Calculated properties

1. InGaZnO4 in the amorphous phase, O atom (bonded to 1 In and 2 Ga at 1.84 to 2.14 Å), defect-free quenched configuration #7: LAK on r2SCAN geometries (remark: such values missed their lab check; a learned potential made the glass) oxygen-17 quadrupolar coupling C_Q 3.60 MHz